Al4SnO8 (space group P-1), (10-1) surface, on: cation / r2SCAN (remark: with the H2O and NH3 split) / adsorption energy difference (H$_{2}$O minus NH$_{3}$) at a metal or metalloid cation site: -0.39 eV